At the HSE06 level, interstitial vanadium in c-silicon (charge +1, spin 2, about D2d symmetry, nucleus: Si with 4 Si at 2.35 to 2.36 Å, 6.1 Å from the atom with the most spin, mean of 8 alike) (remark: the ground state is unsure; the isotropic part lacks core polarization) shows an isotropic ²⁹Si hyperfine coupling a of -1.46 MHz and an axial ²⁹Si hyperfine coupling b (A∥ = a + 2b) of -0.18 MHz.